1. tetragonal Cu₆FeTiSe₈ (space group No. 111): r2SCAN + SOC orbital moments (spins along c, Fe) 0.072 μB, orbital moments (spins along a, Fe) 0.070 μB
2. MgMnSb2S4Br2 (space group C2/m): r2SCAN + SOC orbital moments (spins along [−0.15 0 1], Mn) 0.005 μB, orbital moments (spins along b, Mn) 0.005 μB
3. tetragonal FeAu₄ (space group No. 139): r2SCAN + SOC orbital moments (spins along c, Fe) 0.043 μB, orbital moments (spins along a, Fe) 0.009 μB
4. orthorhombic MnNi₂ (space group No. 62): r2SCAN + SOC orbital moments (spins along c, Mn) 0.013 μB, orbital moments (spins along a, Mn) 0.014 μB
5. C24H16HgMn2N4S6Sb2 (space group P-1): r2SCAN + SOC orbital moments (spins along [1 −0.46 0.15], Mn) 0.004 μB, orbital moments (spins along [−0.79 −0.47 1], Mn) 0.004 μB
6. rhombohedral V₃MnRu₄ (space group No. 166): r2SCAN + SOC orbital moments (spins along c, Mn) 0.016 μB, orbital moments (spins along a, Mn) 0.018 μB
7. orthorhombic FeIr₅ (space group No. 65): r2SCAN + SOC orbital moments (spins along a, Fe) 0.089 μB, orbital moments (spins along b, Fe) 0.091 μB
8. monoclinic Co₂VSe₄ (space group No. 12): r2SCAN + SOC orbital moments (spins along [1 0 0.30], Co) 0.028 μB, orbital moments (spins along [1 0 0.30], V) -0.032 μB
9. tetragonal Ti₂CoIr₂CuIn₂ (space group No. 115): r2SCAN + SOC orbital moments (spins along c, Co) 0.045 μB, orbital moments (spins along a, Co) 0.044 μB
10. hexagonal SrMnGe₃ (space group No. 194): r2SCAN + SOC orbital moments (spins along c, Mn) 0.016 μB, orbital moments (spins along a, Mn) 0.023 μB
11. trigonal Sc₃Co₈In (space group No. 156): r2SCAN + SOC orbital moments (spins along c, In) 0.003 μB, orbital moments (spins along a, In) 0.004 μB
12. orthorhombic YMnGa₂ (space group No. 63): r2SCAN + SOC orbital moments (spins along a, Y) -0.005 μB, orbital moments (spins along a, Mn) 0.009 μB, orbital moments (spins along c, Mn) 0.010 μB
13. tetragonal V₂RhPt₉ (space group No. 123): r2SCAN + SOC orbital moments (spins along c, Rh) -0.020 μB, orbital moments (spins along a, Rh) 0.010 μB
14. tetragonal Ni₁₅PdSb₄ (space group No. 123): r2SCAN + SOC orbital moments (spins along c, Pd) 0.027 μB, orbital moments (spins along a, Pd) 0.018 μB
15. tetragonal TiFePt₂ (space group No. 123): r2SCAN + SOC orbital moments (spins along c, Ti) -0.010 μB, orbital moments (spins along c, Fe) 0.061 μB, orbital moments (spins along c, Pt) 0.030 μB, orbital moments (spins along [110], Ti) -0.023 μB, orbital moments (spins along [110], Fe) 0.056 μB, orbital moments (spins along [110], Pt) 0.031 μB
16. tetragonal CaVMnP₂ (space group No. 119): r2SCAN + SOC orbital moments (spins along c, Mn) 0.017 μB, orbital moments (spins along a, Mn) 0.011 μB
17. trigonal WMo₂Br₁₂ (space group No. 162): r2SCAN + SOC orbital moments (spins along c, Mo) -0.013 μB, orbital moments (spins along [1 −1 0], Mo) -0.013 μB
18. tetragonal FeRh₄Ir₄ (space group No. 139): r2SCAN + SOC orbital moments (spins along c, Ir) 0.054 μB, orbital moments (spins along [110], Fe) 0.101 μB, orbital moments (spins along [110], Rh) -0.001 μB, orbital moments (spins along [110], Ir) 0.053 μB
19. monoclinic CoIr₅ (space group No. 12): r2SCAN + SOC orbital moments (spins along [0.88 0 1], Co) 0.073 μB, orbital moments (spins along b, Co) 0.059 μB
20. monoclinic TaFe₂Pd₈ (space group No. 12): r2SCAN + SOC orbital moments (spins along b, Fe) 0.062 μB, orbital moments (spins along [0.30 0 1], Ta) -0.011 μB, orbital moments (spins along [0.30 0 1], Fe) 0.073 μB
21. LuFe2Si2 (space group I4/mmm): r2SCAN + SOC orbital moments (spins along c, Fe) 0.068 μB, orbital moments (spins along c, Si) 0.000 μB, orbital moments (spins along a, Fe) 0.073 μB, orbital moments (spins along a, Si) -0.002 μB
22. tetragonal MnNi₇As₂Te₂ (space group No. 139): r2SCAN + SOC orbital moments (spins along c, Mn) 0.017 μB, orbital moments (spins along a, Mn) 0.014 μB
23. YFe2Si2 (space group I4/mmm): r2SCAN + SOC orbital moments (spins along c, Y) 0.004 μB, orbital moments (spins along c, Fe) 0.066 μB, orbital moments (spins along c, Si) -0.001 μB, orbital moments (spins along a, Y) 0.011 μB, orbital moments (spins along a, Fe) 0.065 μB, orbital moments (spins along a, Si) -0.002 μB
24. Y2FePtC (space group P4/mmm): r2SCAN + SOC orbital moments (spins along c, Fe) 0.029 μB, orbital moments (spins along a, Fe) 0.016 μB, orbital moments (spins along a, Pt) 0.027 μB